Compound & Space group & Case & Functional & Remark & Result & observed \\
\hline
(001)-oriented GaP surface & P4$_{2}$/mnm, tetragonal & 5.8 Å film & HSE06 & - & specific surface energy 0.82 J m-2 & GaP (zinc-blende, F-43m): surface energy 1.9 J/m² ((110) face) \\
(100)-oriented CrCa$_{2}$N$_{3}$ surface & P$\bar{1}$, triclinic & 4.7 Å film & HSE06 & - & VBM depth below vacuum 3.22 eV & - \\
(111)-oriented In$_{2}$Y$_{6}$C surface & Fm$\bar{3}$m, cubic & 16.8 Å film & PBEsol & - & specific surface energy 1.08 J m-2 & - \\
Zr$_{2}$Te$_{5}$S & Pm, monoclinic & - & HSE06+D3(BJ) & - & calculated E$_{gap}$ 0.00 eV & - \\
Zn$_{2}$Cd$_{3}$MgO$_{6}$ & Pm, monoclinic & In on the Mg site ($\mathrm{In_{Mg}}$), 1 in 4 & PBEsol & - & substitutional energy 1.99 eV & - \\
Ni$_{2}$PdSc & P4/mmm, tetragonal & Au on the Pd site ($\mathrm{Au_{Pd}}$), 1 in 8 & PBEsol & - & mean density of states in a window of roughly ±0.4 eV centred on E$_{F}$ 0.929 states/eV per atom; largest local magnetic moment (spin contribution) 0.200 μB & - \\
Ru$_{3}$Nb$_{2}$Ti & P4/mmm, tetragonal & - & PBEsol & - & bulk elastic modulus 249 GPa & - \\
Fe$_{2}$YSiP & I4mm, tetragonal & Ni on the Fe site ($\mathrm{Ni_{Fe}}$), 1 in 10 & LDA & doubtful: it includes the strain energy of another functional's geometry & substitutional energy 0.01 eV & - \\
Ga$_{3}$InSe$_{3}$S & - & 2D slab & r²SCAN+D3(BJ) & doubtful & CBM depth below vacuum 3.82 eV & - \\
Sr3CaPt2Pd & R3m & - & r²SCAN+SOC & - & ΔH$_{f}$ -0.69 eV per atom & - \\
Y3Al2 & P4/mbm & neutral Y vacancy (4-fold site), 30-atom cell & r²SCAN & - & mean density of states in a window of roughly ±0.4 eV centred on E$_{F}$ 1.029 states/eV per atom & - \\
(001)-oriented AlFe$_{2}$ surface & I4$_{1}$/amd, tetragonal & 5.6 Å film & LDA & - & WF 4.35 eV & - \\
Hg2SnSiP4 & Ama2 & - & r²SCAN & - & V/N 23.4 A^3/atom & - \\
tetragonal TlS & I4/mcm & Cd substituting for Tl (4-fold site), 1 in 16 & AM05 & doubtful: it includes the strain energy of another functional's geometry & substitutional energy -0.20 eV & - \\
AgAu$_{4}$Mn & P4/mmm, tetragonal & Ni on the Mn site ($\mathrm{Ni_{Mn}}$), 1 in 4 & r²SCAN & not the ground state & mean density of states in a window of roughly ±0.4 eV centred on E$_{F}$ 0.313 states/eV per atom; spin polarization near E$_{F}$ -18.55 %; net μ$_{spin}$ per cell 13.84 μB; largest local magnetic moment (spin contribution) 4.339 μB & - \\
LaBa$_{3}$O$_{4}$ & I4/mmm, tetragonal & - & HSE06 & - & calculated E$_{gap}$ 0.00 eV & - \\
MgZrPd2 & Fm-3m & (110) surface, 9.2 Å film & r²SCAN+D3(BJ)-ATM & - & WF 3.92 eV & - \\
ZnNaP & P6$_{3}$/mmc, hexagonal & neutral Zn-on-Na antisite defect ($\mathrm{Zn_{Na}}$), 24-atom cell, from the pure elements & PBEsol & - & defect formation enthalpy ΔH$_{f}$ 2.22 eV & - \\
HfTiCu & I4mm & (110) surface, 10.7 Å film & PBEsol & - & specific surface energy 2.15 J m-2 & - \\
(101)-oriented scheelite NbGdO$_{4}$ surface & - & 14.2 Å film & r²SCAN & - & specific surface energy 1.19 J m-2 & - \\
Zn$_{4}$STe$_{3}$ & P$\bar{4}$3m, cubic & - & LDA & doubtful: it includes the strain energy of another functional's geometry & ΔH$_{f}$ -0.45 eV per atom & - \\
(110)-oriented CoNbGe surface & F$\bar{4}$3m, cubic & 14.0 Å film & PBEsol & doubtful: the gap is so narrow that the bands may be crossed or inverted & calculated lowest direct bandgap 0.055 eV & - \\
YMnNi$_{4}$ & F$\bar{4}$3m & - & PBEsol & - & mean density of states in a window of roughly ±0.4 eV centred on E$_{F}$ 0.844 states/eV per atom; spin polarization near E$_{F}$ -33.69 %; largest local magnetic moment (spin contribution) 3.840 μB & - \\
(110)-oriented Ni$_{4}$PdSc$_{5}$ surface & P4/mmm, tetragonal & 6.7 Å film & r²SCAN & doubtful & mean density of states in a window of roughly ±0.2 eV centred on E$_{F}$ 0.700 states/eV per atom & - \\